First-principles data

Crystal & Case & Method & Remark & Result \\
\hline
thermal ALD of Ir on Ir(111) using sequential pulses of Ir(EtCp)(CHD), O$_2$ and H$_2$ & doses: 10 Pa for 2 s then 100 Pa for 10 s then 100 Pa for 10 s, with 5 s purges, chd: 1,3-cyclohexadiene & a mean-field microkinetic model on optB88-vdW//rev-vdW-DF2 (worse than guessing on published processes) & this model missed its lab check; the model has no sink for the precursor's carbon, so any that stays limits growth; self-limited growth & net Ir loading per cycle at T = 300 °C 1.8 atoms/nm² \\
thermal ALD of IrSi on Si-terminated IrSi(011) (b < a < c setting) using Ir(CH$_2$CHCH$_2$)(CO)$_3$ followed by SiH$_2$I$_2$ & doses: 10 Pa for 2 s then 100 Pa for 10 s, with 5 s purges & a mean-field microkinetic model on r2SCAN+rVV10//rev-vdW-DF2 (worse than guessing on published processes) & this model missed its lab check; growth from the precursor alone may be false; the model has no sink for the precursor's carbon, so any that stays limits growth; some by-products' volatility is assumed; no growth of IrSi, with solid SiC favoured; that may be false, as this functional puts deposition too far uphill; not yet steady & net Ir loading per cycle at T = 100 °C 0.00 atoms/nm²; net Si loading per cycle at T = 100 °C 0.00 atoms/nm² \\